Computed values

monoclinic Ti5NbC3N3 in No. 8, -2.4% axial strain along [100] at fixed cross-section by rev-vdW-DF2 → density of states within about 0.4 eV of the Fermi energy 0.331 states/eV per atom
hexagonal CaMg4Y in No. 187 by LAK → density of states within about 0.4 eV of the Fermi energy 0.671 states/eV per atom